First-principles data

SnMnSr$_2$Se$_5$ (No. 36); r2SCAN+rVV10; shortest Mn–Se bond length 2.44 Å; shortest Sn–Se bond length 2.64 Å; shortest Sr–Se bond length 3.03 Å
TlPbGaF6 (P312); DFT-r2SCAN; shortest Ga–F bond length 1.91 Å; shortest Pb–F bond length 2.45 Å; shortest Tl–F bond length 2.81 Å
PuY$_2$Li$_3$Te$_6$ (No. 12); r2SCAN+rVV10; shortest Li–Te bond length 3.00 Å; shortest Y–Te bond length 3.08 Å; shortest Pu–Te bond length 3.12 Å
SrLiRb$_2$Cl$_5$ (No. 36); r2SCAN+rVV10; shortest Li–Cl bond length 2.27 Å; shortest Sr–Cl bond length 2.82 Å; shortest Rb–Cl bond length 3.19 Å
InBiSrCl$_6$ (No. 163); r2SCAN+rVV10; shortest Bi–Cl bond length 2.72 Å; shortest Sr–Cl bond length 2.89 Å; shortest In–Cl bond length 3.13 Å
SnSe (No. 63); r2SCAN+rVV10; shortest Sn–Se bond length 2.71 Å
K$_2$Cm$_2$Ti$_3$O$_{10}$ (No. 139); DFT-r2SCAN; shortest Ti–O bond length 1.75 Å; nearest-neighbour distance d(Cm–O) 2.50 Å; shortest K–O bond length 2.74 Å
Ga$_2$Pd$_5$Fe (No. 55); DFT-r2SCAN; shortest Fe–Pd bond length 2.56 Å; shortest Pd–Ga bond length 2.60 Å
MnMgCl$_6$ (No. 5); r2SCAN+U+rVV10; shortest Mn–Cl bond length 2.29 Å; shortest Mg–Cl bond length 2.46 Å
Au$_2$K$_3$RbAs$_2$ (No. 6); r2SCAN+rVV10; shortest Au–As bond length 2.50 Å; shortest K–As bond length 3.33 Å; shortest Rb–K bond length 3.42 Å
PdBa$_2$As$_2$ (No. 12); r2SCAN+rVV10; shortest Pd–As bond length 2.50 Å; shortest Ba–As bond length 3.34 Å
TeSe (Fm-3m); r2SCAN+rVV10; shortest Te–Se bond length 2.99 Å
YCuTe2 (P-421m); r2SCAN+rVV10; shortest Cu–Te bond length 2.77 Å; shortest Y–Te bond length 2.93 Å
InBaSe$_2$ (No. 14); r2SCAN+rVV10; shortest In–Se bond length 2.75 Å; shortest Ba–Se bond length 3.24 Å
SnAgPt$_6$ (No. 123); DFT-r2SCAN; shortest Pt–Ag bond length 2.82 Å; Pt–Pt nearest-neighbor distance 2.82 Å; shortest Pt–Sn bond length 2.82 Å
BiMg2O4 (C2/m); DFT-r2SCAN; shortest Mg–O bond length 1.99 Å; shortest Bi–O bond length 2.21 Å
Os$_2$FeO$_8$ (No. 147); r2SCAN+rVV10; shortest Os–O bond length 1.71 Å; shortest Fe–O bond length 1.98 Å
C$_7$H$_4$Cl$_4$FGaO (No. 11); r2SCAN+rVV10; shortest Ga–Cl bond length 2.14 Å
BaPdPtSb2 (I4/mmm); r2SCAN+rVV10; shortest Pt–Sb bond length 2.68 Å; shortest Pd–Sb bond length 2.79 Å; shortest Ba–Sb bond length 3.53 Å
CoTe2 (Pa-3); DFT-r2SCAN; shortest Co–Te bond length 2.63 Å
Au$_4$GeBi$_2$ (No. 11); DFT-r2SCAN; shortest Au–Ge bond length 2.49 Å; shortest Au–Bi bond length 2.86 Å
GaCu$_3$Ni$_2$ (No. 63); DFT-r2SCAN; Cu–Cu nearest-neighbor distance 2.47 Å; shortest Ni–Ga bond length 2.47 Å
Rh$_2$InLi$_3$O$_6$ (No. 12); DFT-r2SCAN; shortest Li–O bond length 2.03 Å; shortest Rh–O bond length 2.07 Å; shortest In–O bond length 2.17 Å
Al$_9$Mg$_2$Ca (No. 166); DFT-r2SCAN; Al–Al nearest-neighbor distance 2.69 Å; shortest Mg–Al bond length 3.14 Å; shortest Ca–Al bond length 3.16 Å
MnAgCs$_2$S$_4$ (No. 70); r2SCAN+rVV10; shortest Mn–S bond length 2.14 Å; shortest Ag–S bond length 2.48 Å; shortest Cs–S bond length 3.44 Å
HfTiSnC (P-6m2); DFT-r2SCAN; shortest Ti–C bond length 2.17 Å; shortest Hf–C bond length 2.26 Å; shortest Ti–Sn bond length 2.96 Å; shortest Hf–Sn bond length 3.06 Å
Pt$_2$KTe$_3$ (No. 166); r2SCAN+rVV10; shortest Pt–Te bond length 2.62 Å; shortest K–Pt bond length 3.30 Å
Zn$_2$NiLa (No. 160); DFT-r2SCAN; shortest Ni–Zn bond length 2.47 Å; Zn–Zn nearest-neighbor distance 2.59 Å; shortest La–Ni bond length 2.74 Å
NH$_6$AsO$_4$ (No. 122); DFT-r2SCAN; shortest N–H bond length 1.02 Å; shortest H–O bond length 1.20 Å; shortest As–O bond length 1.70 Å
YTlOSe (No. 129); r2SCAN+rVV10; shortest Y–O bond length 2.21 Å; shortest Tl–Se bond length 3.19 Å
AgLaBaTe$_2$Se (No. 63); r2SCAN+rVV10; shortest Ag–Se bond length 2.73 Å; shortest Ag–Te bond length 2.79 Å; shortest La–Se bond length 3.02 Å; shortest Ba–Se bond length 3.30 Å
RhCo$_4$ (No. 87); DFT-r2SCAN; Co–Co nearest-neighbor distance 2.49 Å; shortest Co–Rh bond length 2.55 Å